Computed values

tetragonal Mg2Te5Zn3 (I-4m2) by r2SCAN → lattice constant a 4.408 Å, lattice constant c 31.50 Å, density 4.789 g/cm³, mean distance to the nearest neighbour 2.688 Å, shortest distance from Zn to its first shell of neighbours 2.663 Å, longest distance from Zn to its first shell of neighbours 2.666 Å
cubic InNi4Zr (F-43m) by MACE-MPA-0 (machine-learned potential) → volume 13.9 Å³/atom